orthorhombic RhSi (rhodium monosilicide) (Pnma, orthorhombic), bromine trapped by the silicon vacancy, Br coordinated by 6 Rh and 4 Si | DFT (r2SCAN) (remark: not checked against measurements; the lowest interstitial has a host atom off its site, which may take a high barrier to reach; the small cell strains the interstitial, raising its energy) | vacancy trapping energy of interstitial bromine neglecting zero-point energy (positive when trapping is favorable) 5.26 eV | ZPE-corrected binding energy of interstitial bromine to the vacancy (positive for attraction) 5.26 eV